Computed values

PBEsol gives orthorhombic Li₄C₂PN₃ (Amm2, no. 38) a V/N of 14.4 Å³/atom.
PBE predicts that monoclinic GeSiN₂O (Cm, no. 8) has a V/N of 13.1 Å³/atom.
PET-OMAD-S (machine-learned potential) predicts that monoclinic TiW₃ (C2/m, no. 12) has a V/N of 15.6 Å³/atom.
PBEsol gives Fe2PtNi (Pmmm) a V/N of 12.1 Å³/atom.